Simulation summary

Formula, Symmetry, Functional, "ħω_p (intraband, unscreened) [eV]", Minimum unscreened plasma energy over polarizations [eV], Energy of the lowest plasmon mode [eV], Plasmonic quality factor −ε_1/ε_2 at 633 nm, Solar absorptance α_s (opaque) [%], Visible transmittance T_vis at a film thickness of 10 nm [%]
LaPd7Cu5, Imm2, DFT-r2SCAN, 3.68, 3.43, 7.95, 0.15, 40, 25
Y4ScCu5, P4/mmm, DFT-r2SCAN, 4.87, 4.01, 12.20, 0.50, 39, 50